Computed values

| crystal | space group | system | functional | remark | ω_max(Γ) [cm-1] |
|---|---|---|---|---|---|
| SnZnSeTe | Pmn21 | - | r2SCAN+rVV10 | without LO-TO splitting | 249 |
| monoclinic Hg2ZnSTe2 | Cm | - | PBEsol | without LO-TO splitting | 294 |
| cubic NaAg3ZrSe4 | P-43m | ε_biax = +2% in the (111) plane | r2SCAN | without LO-TO splitting | 267 |
| CdZn5Se6 | P3m1 | on the lattice of MgZn5Se6 | r2SCAN | without LO-TO splitting | 247 |
| orthorhombic HfSn2 | Cmcm | ε_biax = -1.5% in the (001) plane | r2SCAN | without LO-TO splitting | 180 |
| Cs2ZrBr5I | I4mm | -0.8% biaxial strain in the (100) plane | r2SCAN | without LO-TO splitting | 225 |
| cubic ZrPd2Al | Fm-3m | in the unit cell of ZrPd2In | PET-OMat-S (machine-learned potential) | without LO-TO splitting | 191 |
| trigonal InAl2As2Bi | P3m1 | - | PBEsol+D3 | without LO-TO splitting | 361 |